Computed values

Calculations on Ag<sub>2</sub>O<sub>3</sub> (silver oxide) (Fdd2) (-1.5% uniaxial strain along [001]) with PBEsol yield a hole mass (harmonic mean over directions) of 2.742 m_e, an energy relative to the unstrained cell of 0.394 meV/atom and a uniaxial stress, positive in tension of -0.567 GPa.
Calculations on YSc<sub>2</sub>Al<sub>3</sub>N<sub>6</sub> (yttrium scandium aluminum nitride) (C2/m) (+2% biaxial strain in the (001) plane) with PBEsol yield a hole mass (harmonic mean over directions) of 0.462 m_e, an energy relative to the unstrained cell of 11.64 meV/atom and a mean in-plane stress, positive in tension of 8.670 GPa.
With PBE, we obtain for a 2D form of Pb<sub>3</sub>GeSSe<sub>2</sub>Te (+1.5% uniaxial strain along a shortest lattice vector) a hole mass (harmonic mean over directions) of 0.262 m_e, an energy relative to the unstrained cell of 0.988 meV/atom and a uniaxial stress, positive in tension of 0.475 N/m.
Calculations on Ga<sub>3</sub>AlN<sub>4</sub> (gallium aluminum nitride) (R-3m) (+1.5% biaxial strain in the (0001) plane) with PBE yield a hole mass (harmonic mean over directions) of 0.726 m_e, an energy relative to the unstrained cell of 6.615 meV/atom and a mean in-plane stress, positive in tension of 8.050 GPa.